| Crystal | Space group | Case | experiment | Method | Remark | Result |
|---|---|---|---|---|---|---|
| the gas-phase dissociative ionization e⁻ + Rh(CO)(NO) → Rh(CO) + NO⁺ + 2 e⁻ | - | - | - | r2SCAN-D4//ωB97X-D3(BJ) | not checked against measurements | thermochemical threshold energy at 0 K 12.49 eV |
| gas-phase reaction Sn(tBu)(NMe2)3 + HF → Sn(tBu)F(NMe2)2 + HNMe2 | - | - | - | ωB97M(2)//PBE0-D3(BJ) | not checked against measurements | reaction enthalpy at 298 K -73.7 kJ/mol |
| gas-phase dissociative electron attachment e⁻ + Mo(CO)2(PMe3) → Mo(CO)(PMe3)⁻ + CO | - | - | - | ωB97M-V//ωB97X-D3(BJ) | not checked against measurements; far from the other functionals; a ground state's spin is unsure; spin-contaminated | thermochemical threshold energy at 0 K 1.84 eV |
| clean NiSi(010) (Pnma setting, b the shortest axis) | - | C atom (bonded to 3 H and Pt; C-Pt 2.05 Å; one of 2 alike) of intact adsorbed Pt(MeCp)Me3, at a coverage of 0.89/nm² | - | PBEsol ΔSCF on r2SCAN+rVV10 geometries | not checked against measurements; the thin slab distorts; the surface is metastable, as it has a lower form; partly dissociated, with a bond stretched by over 18%; at best metastable, as a reacted form is lower | core-level C 1s binding-energy shift (relative to C bonded to 3 H and Pt in gaseous Pt(MeCp)Me3, after adding the adsorbate-free surface's work function) -0.67 eV |
| surface reaction HI_ad → H_ad + I_ad on Mo(110) in the presence of 10.7 preadsorbed O per nm² | - | cell cross-section 1.12 nm^2 | - | harmonic transition-state theory on optB88-vdW//rev-vdW-DF2 | the same calculation in rev-vdW-DF2 missed its lab check on clean surfaces' barriers; the layer rearranges into a lower form than its reference; the layer has a lower arrangement that the search missed; the saddle is mainly another motion than the bond's breaking | log10 of the backward rate constant in s⁻¹ (300 °C, per site at unit coverages) -3.4 |
| a-In–Ga–Zn–O with cation ratio In:Ga:Zn = 1:3:2 | - | Zn atom (bonded to 4 O; 3.50 Å from the defect) at an O vacancy (charge +2; the missing O was bonded to 1 In, 1 Ga and 1 Zn; nearest metals Zn at 2.4 Å, In at 2.9 Å, Ga at 3.2 Å, Ga at 3.3 Å and Ga at 3.4 Å) | - | LAK on r2SCAN geometries | such values missed their lab check; a learned potential made the glass | quadrupole coupling C_Q of ⁶⁷Zn -17.5 MHz |
| Cu₃Al | Pmmn, No. 59 | interstitial Al, a < b setting | - | RPBE + dilute-defect thermodynamics | not checked against measurements; a host atom left its site as it relaxed; may not be converged with the cell's size; may depend on the cell's size | effective formation energy at low temperature (stoichiometric crystal) 3.19 eV |
| Y3AlC | Pm-3m | - | a = 4.89 Å (perovskite) | r2SCAN meta-GGA | - | lattice constant a 4.887 Å |